Simulation summary

## bare (111)-oriented copper surface, surface Cu atom (bonded to 9 Cu, and to C of the adsorbate; level with the adsorbate-free surface's top heavy atom; one of 3 alike) beside the adsorbed product of the step NMe2* → NMe* + CH3* (earlier: NMe2 is adsorbed alone), areal coverage of 1.14 per square nanometer
PBEsol ΔSCF on r2SCAN+rVV10 geometries results
remark: its lab check passed, but had no case like this; the product may have lower forms
Cu 2p3/2 binding energy (referenced to the Fermi level, calibrated to one measured line): 932.66 eV
Cu 2p3/2 binding energy shift relative to the substrate peak: -0.15 eV